YRu2P2 in I4/mmm, r2SCAN structure | r²SCAN + Boltzmann transport with a constant mean free path (remark: this method missed its lab check) | ordinary R_H at 295 K (H ∥ a, low-field limit, negative if electron-like): 4.99 ×10⁻¹⁰ m³/C | low-field ordinary Hall coeff. (295 K, B ∥ c, n-type negative): 2.78 ×10⁻¹⁰ m³/C | ordinary Hall effect (OHE) coefficient averaged over orientations at 295 K (weak field, negative for electrons): 4.25 ×10⁻¹⁰ m³/C